zinc-blende InP, Si–vacancy defect pair (Si_In–Va_In), defect charge -2, Cs point symmetry by RPBE at r2SCAN's lattice (remark: further local modes may be missing) -> mean distance from Si to 4 P neighbours (for the defect's Si, 64-site cell, one k-point) 2.310 Å